{"compound": "Ru₂Pt₃", "space_group": "R3̄m, no. 166", "system": "(0001) biaxial strain, ε = +0.8%", "method": "PET-OMat-S (machine-learned potential)", "E(ε) − E(0) [meV atom⁻¹]": 2.920, "avg. in-plane stress (+ = tension) [GPa]": 3.862}